Simulation summary

| crystal | case | functional | remark | result |
|---|---|---|---|---|
| F⁻-induced Si–N bond scission in Si(NH2)2(OH)-NHSiH3 (a cluster representing silicon nitride) in water | 6 further explicit waters, etchant at 1 mol/L, associative path | ωB97M-V/SMD//B3LYP-D4 | this method missed its lab check; ωB97M-V's Si-N barriers are far below those from measured etch rates | Gibbs energy barrier at 25 °C (largest rise from the reactants or any minimum reached first) 51.7 kJ/mol; log10 of the Eyring rate per bond in s⁻¹ (25 °C, 1 mol/L of etchant) 3.7; log10 of the second-order Eyring rate constant per bond in L mol⁻¹ s⁻¹ (25 °C, dilute limit) 3.7 |
| cleavage of the Ga–Sb bond by HF in water for the Ga(OH)2(H2O)-SbH2 cluster model of GaSb | 3 further explicit waters, etchant at 1 mol/L, an alternative to the lowest path found, a path on which the metal first binds the new group | ωB97M-V/SMD//B3LYP-D4 | this method missed its lab check; the metal has fewer neighbors than in many solids, so may react far more easily than its film; the metal may hold too few waters; ωB97M-V's barriers on metals are below measured ones | Gibbs energy barrier at 25 °C (largest rise from the reactants or any minimum reached first) 109.2 kJ/mol |
| the aqueous cleavage of the Si-O bond of Si(CH2NH2)(OH)2-OSiH3 (a cluster model of a low-k film or a silane's monolayer) by HF with H3O⁺ | 3 further explicit waters, etchant at 1 mol/L, its parts already together, associative path | r2SCAN-D4/SMD//B3LYP-D4 | this method missed its lab check | Gibbs energy barrier at 25 °C (largest rise from the reactants or any minimum reached first) 21.7 kJ/mol; log10 of the Eyring rate per bond in s⁻¹ (25 °C, 1 mol/L of preassociated etchant) 9.0 |
| the aqueous oxidation of the Si-Si bond of SiH2F-SiH3 (a cluster model of silicon) by ClO⁻ | 3 further explicit waters, etchant at 1 mol/L, multistep oxidation | DLPNO-CCSD(T)/CBS//B3LYP-D4 plus ωB97M-V/SMD solvation | this method missed its lab check; rough, as its top isn't a saddle; only the oxidant's O transfer was searched, and its Cl transfer may be much faster | Gibbs energy barrier at 25 °C (largest rise from the reactants or any minimum reached first) 44.6 kJ/mol; log10 of the Eyring rate per bond in s⁻¹ (25 °C, 1 mol/L of etchant) 5.0 |
| oxidation of the Si-Si bond in the silicon cluster model Si(SiH3)2F-SiH3 by aqueous H2O2/NH3 | 3 further explicit waters, etchant at 1 mol/L, its parts already together, multistep oxidation | PBE0-D3(BJ)/SMD//B3LYP-D4 | this method missed its lab check | Gibbs energy barrier at 25 °C (largest rise from the reactants or any minimum reached first) 29.6 kJ/mol; log10 of the Eyring rate per bond in s⁻¹ (25 °C, 1 mol/L of preassociated etchant) 7.6 |
| breaking of the silicon-silicon bond in SiH(SiH3)2-SiH3 (a molecular model of silicon) by HF under aqueous conditions | 2 further explicit waters, etchant at 1 mol/L, an alternative to the lowest path found, associative path | ωB97M-V/C-PCM//B3LYP-D4 | this method missed its lab check | Gibbs energy barrier at 25 °C (largest rise from the reactants or any minimum reached first) 152.9 kJ/mol |
| the aqueous cleavage of the Si-O bond of SiF3-OSiH3 (a cluster model of SiO2) by HF2⁻ | 2 further explicit waters, etchant at 1 mol/L, an alternative to the lowest path found, associative path | ωB97M-V/C-PCM//B3LYP-D4 | this method missed its lab check; rough, as a constrained structure stands in for a saddle | Gibbs energy barrier at 25 °C (largest rise from the reactants or any minimum reached first) 31.4 kJ/mol |
| F⁻-containing aqueous H2O2 oxidation of SiF3-CH2SiH3 at its Si-C bond (cluster model of SiC or SiCO) | 3 further explicit waters, etchant at 1 mol/L, its parts already together, multistep oxidation | PBE0-D3(BJ)/SMD//B3LYP-D4 | this method missed its lab check | Gibbs energy barrier at 25 °C (largest rise from the reactants or any minimum reached first) 107.8 kJ/mol; log10 of the Eyring rate per bond in s⁻¹ (25 °C, 1 mol/L of preassociated etchant) -6.1 |
| Si–O bond-breaking reaction of H3PO4 with the aluminum silicate cluster SiF3-OAl(OH)2(H2O) in water | 3 further explicit waters, etchant at 1 mol/L, associative path | PBE0-D3(BJ)/SMD//B3LYP-D4 | this method missed its lab check; the metal has fewer neighbors than in many solids, so may react far more easily than its film; the metal may hold too few waters; forms with a further bridge, which can be much lower, were left out | Gibbs energy barrier at 25 °C (largest rise from the reactants or any minimum reached first) 43.3 kJ/mol; log10 of the Eyring rate per bond in s⁻¹ (25 °C, 1 mol/L of etchant) 5.2 |
| Si-C bond breaking by H3PO4 in the water-solvated Si(OSiH3)2(OH)-CH3 cluster model of a low-permittivity organosilicate | 3 further explicit waters, etchant at 1 mol/L, an alternative to the lowest path found, associative path | r2SCAN-D4/SMD//B3LYP-D4 | this method missed its lab check | Gibbs energy barrier at 25 °C (largest rise from the reactants or any minimum reached first) 174.7 kJ/mol |
| aqueous-phase rupture of the Si–O linkage by the HF2⁻ ion in gallium silicate modeled as the cluster Si(OH)3-OGa(OH)2(H2O) | 3 further explicit waters, etchant at 1 mol/L, associative path | r2SCAN-D4/SMD//B3LYP-D4 | this method missed its lab check; the metal has fewer neighbors than in many solids, so may react far more easily than its film; the metal may hold too few waters; forms with a further bridge, which can be much lower, were left out | Gibbs energy barrier at 25 °C (largest rise from the reactants or any minimum reached first) 46.1 kJ/mol; log10 of the Eyring rate per bond in s⁻¹ (25 °C, 1 mol/L of etchant) 4.7 |
| HF2⁻(aq) with NH4⁺(aq) cleaving the Si-Si bond of SiH-Si at a corner of a ten-atom silicon cluster capped with H modelling a (111) surface | 3 further explicit waters, etchant at 1 mol/L, its parts already together, an alternative to the lowest path found, direct path with no adduct | ωB97M-V/SMD//B3LYP-D4 | this method missed its lab check | Gibbs energy barrier at 25 °C (largest rise from the reactants or any minimum reached first) 118.6 kJ/mol |